DFT results

CdZn5S5Se (P3m1), -1% biaxial strain in the (11-20) plane by PBE → perpendicular strain ε$_{⊥}$ along the (11-20) normal 0.873 %